Simulation summary

Formula	Space group	Theory	Rashba contribution to the spin texture at the valence band edge (HSE06) [%]
Cs2SnSbF	R3m, #160	HSE06 with spin-orbit coupling	100
Bi(CO3)F	Amm2	HSE06 with spin-orbit coupling	0.00
SrWON2	Amm2, #38	HSE06 with spin-orbit coupling	0.00
TlBa2BiAsF5	P3m1, #156	HSE06 with spin-orbit coupling	100
TlBiO2	R3m	HSE06 with spin-orbit coupling	61